Formula, Symmetry, Case, Method, Result
sapphire (aluminium oxide), -, "substitutional Y impurity at the Al site complexed with the O self-interstitial, charge +1, spin 1/2, about C1 symmetry, nucleus: O with 1 O at 1.32 Å, 1 Al at 1.79 Å and 1 Y at 2.45 Å, part of the defect and with the most spin", PBEsol on HSE06 geometries, isotropic hyperfine parameter a for ¹⁷O -16.2 MHz; anisotropic part b of the ¹⁷O hyperfine interaction (A∥ = a_iso + 2b) -72.5 MHz; ¹⁷O quadrupole coupling constant 13.3 MHz; Voronoi atomic spin population ρ 0.401 electrons
monoclinic hafnium dioxide, No. 14, "substitutional In impurity at the Hf site complexed with interstitial Li, charge +1, spin 1/2, about C1 symmetry, nucleus: O with 3 Hf at 2.13 to 2.16 Å and 1 O at 2.33 Å, with the most spin", HSE06, isotropic hyperfine parameter a for ¹⁷O -53.7 MHz; anisotropic part b of the ¹⁷O hyperfine interaction (A∥ = a_iso + 2b) -77.8 MHz; ¹⁷O quadrupole coupling constant -8.11 MHz; quadrupolar asymmetry parameter η_Q 0.22; Voronoi atomic spin population ρ 0.486 electrons; s contribution to the site's PAW-sphere spin magnetisation 0.010 electrons